Calculated properties

Crystal	Symmetry	Method	Result
FeRhPdZn	F-43m	r²SCAN	volume 14 Å³ per atom
intermetallic La3Ir2	R-3c	r²SCAN	volume 30 Å³ per atom
intermetallic La6CoPt2	P21/c	r²SCAN	electrons per atom (filled shells, La 5d) 2.2; band centre from the Fermi level (filled shells, La 5d) -1.70 eV; electrons per atom (filled shells, La 4f) 0.2; band centre from the Fermi level (filled shells, La 4f) -1.80 eV; electrons per atom (filled shells, Co 3d) 7.9; band centre from the Fermi level (filled shells, Co 3d) -1.86 eV
Ca2MgGa6	P-3m1	r²SCAN	interband ε2 (0.5 eV) 109; interband ε2 (0.75 eV) 73; interband ε2 (1 eV) 60; interband ε2 (1.25 eV) 40; interband ε2 (1.5 eV) 27; interband ε2 (2 eV) 20
barium vanadium molybdenum oxide (BaVMo2O8)	P-3m1	r²SCAN+U	electron density of states mass 2.8 m_e; effective density of conduction states at 300 K 1.2e+20 per cm³; distance to the next conduction band of its spin 0.00 eV; distance to the conduction bottom of the other spin 0.10 eV; hole mass 2.6 m_e; hole density of states mass 3.6 m_e
Pa2ICl8	C2/m	r²SCAN+rVV10	electrons per atom (filled shells, Pa 6d) 2.4; electrons per atom (filled shells, Pa 5f) 1.7; band centre from the valence band top (filled shells, Pa 5f) -2.53 eV; electrons per atom (filled shells, I 5p) 5.1; band centre from the valence band top (filled shells, I 5p) -2.72 eV; electrons per atom (filled shells, Cl 3p) 5.2
CaKAt3	Cmcm	r²SCAN+rVV10	mean Bader basin volume (K) 23.2 Å³; mean Bader basin volume (Ca) 15.2 Å³; mean Bader basin volume (At) 58.1 Å³
intermetallic Ba6Mg23	Fm-3m	r²SCAN	electrons outside the atoms per formula unit 2.41
Rb2KVH6	Fm-3m	r²SCAN	magnetisation 0.14 T
intermetallic ErAgSn	P63mc	r²SCAN	field gradient Vzz (Ag) 0.98 ×10²¹ V/m²; field gradient's asymmetry (Ag) 0.00; field gradient Vzz (Sn) 5.72 ×10²¹ V/m²; field gradient's asymmetry (Sn) 0.00
Hf3K2OF12	R-3m	r²SCAN	nearest neighbours (Hf–F) 1.98 Å; nearest neighbours (Hf–O) 2.05 Å; nearest neighbours (K–F) 2.67 Å
intermetallic Ti3VZn2	P4/mmm	r²SCAN	electrons per atom (filled shells, Ti 3d) 3.1; band centre from the Fermi level (filled shells, Ti 3d) -1.41 eV; electrons per atom (filled shells, V 3d) 3.9; band centre from the Fermi level (filled shells, V 3d) -1.68 eV; electrons per atom (filled shells, Zn 3d) 9.9; band centre from the Fermi level (filled shells, Zn 3d) -7.23 eV
PuCs2O2Br4	C2/m	r²SCAN+rVV10	energy above hull 70 meV/atom; cohesive energy 3.96 eV/atom; density 4.98 g/cm³; formation energy with spin-orbit coupling -2.116 eV/atom
intermetallic Mg2ZrCu	P4mm	r²SCAN	mean Bader basin volume (Mg) 12.4 Å³; mean Bader basin volume (Zr) 26.9 Å³; mean Bader basin volume (Cu) 26.1 Å³
tantalum nickel germanide (Ta2Ni3Ge)	P63/mmc	r²SCAN	resistivity times mean free path along worst axis 20.0 ×10⁻¹⁶ Ω m²; spin polarisation of current 19 %
CaCu2GaAl	Imm2	r²SCAN	mean Bader charge (Ca) 1.38 e; mean Bader charge (Cu) -0.81 e; mean Bader charge (Ga) -0.99 e; mean Bader charge (Al) 1.23 e